Q: What does HSE06 ΔSCF on r²SCAN+rVV10 geometries give for an N atom (in Cl2H2NV; bonded to 2 H and V; donating an H bond to O) of the adsorbed product of the step O-VCl3* + NH3 → O-VCl2(NH2)* + HCl (earlier: VCl4 binds at O-H and loses Cl as HCl) on α-cristobalite SiO₂(101) surface with 4.9 single silanol groups per nm² (coverage 0.61 per nm²) (remark: its lab check passed, but had no case like this; the product may have lower forms)?
A: The binding energy Eb of the nitrogen 1s level with respect to the vacuum level of the surface without adsorbates (calibrated to one measured line) is 404.16 eV.